With MACE-MPA-0 (machine-learned potential), we obtain for a H_C center in Na5C3N6 in Im-3m (1 in every 6 substituted) a substitution energy of 6.8 eV.
With MACE-MPA-0+D3(BJ) (machine-learned potential), we obtain for a Co_Pt center in PtAs2 in Pa-3 (1 in every 8 substituted) a substitution energy of 1.1 eV.
Calculations on Pb substituting for Bi in Bi2Sb2SeTe5 in P-1 (1 in 6) with TPSS (remark: doubtful: it includes the strain energy of another functional's geometry) yield a substitution energy of 0.2 eV.
With MACE-MPA-0 (machine-learned potential), we obtain for an O_N center (site 2 of 4) in GaAl3N4 in Pm (1 in every 16 substituted) a substitution energy of -2.0 eV.